First-principles data

At the r2SCAN+rVV10 level, a bilayer of WSiGeN4 (N-Ge-N-W-N-Si-N from the bottom) on MoSi2N4 with its upper layer shifted 5/6 of the cell's long diagonal from AbBcBbA AcCbCcA stacking (sites lettered from the bottom, anions in capitals, strained to a common lattice, AbBcBbA BaAcAaB is at 1/3) (remark: not checked against measurements) shows an energy relative to the AbBcBbA BaAcAaB stacking of 62.84 meV per unit cell, an interlayer distance between facing atomic planes of 3.213 angstrom and an electrostatic potential difference (vacuum above minus vacuum below) of 545.8 mV.

According to rev-vdW-DF2, a bilayer of MoSiGeN4 (N-Si-N-Mo-N-Ge-N from the bottom) on MoSi2N4 in AbBcBbA AcCbCcA stacking (sites lettered from the bottom, anions in capitals, strained to a common lattice) (remark: not checked against measurements) has an energy relative to the AbBcBbA BaAcAaB stacking of 78.39 meV per unit cell, an interlayer distance between facing atomic planes of 3.475 angstrom and an electrostatic potential difference (vacuum above minus vacuum below) of -572.5 mV.

At the r2SCAN+rVV10 level, an antiparallel bilayer of WGe2N4 in AbBcBbA CbBaBbC stacking (sites lettered from the bottom, anions in capitals) (remark: not checked against measurements) shows an energy relative to the AbBcBbA BaAcAaB stacking of 48.85 meV per unit cell.

According to rev-vdW-DF2, a bilayer of WSiGeN4 (N-Ge-N-W-N-Si-N from the bottom) on WSiGeN4 (N-Si-N-W-N-Ge-N from the bottom) in AbBcBbA CbBaBbC stacking (sites lettered from the bottom, anions in capitals) (remark: not checked against measurements) has an energy relative to the AbBcBbA BaAcAaB stacking of 31.10 meV per unit cell, an interlayer distance between facing atomic planes of 2.998 angstrom, an interlayer shear frequency ωS in the rigid-layer model of 8.9 cm⁻¹ and a layer-breathing mode (LBM) frequency for rigid layers of 22.9 cm⁻¹.